{"formula": "BiSbTe3", "sg": "P2/m, No. 10", "case": "Y-on-Sb substitution, an ordered alloy", "xc": "DD-RSH-CAM", "shortest Y–Te bond length, q = 0 [Å]": 3.09, "off-center displacement of Y (charge state 0) [Å]": 0.12}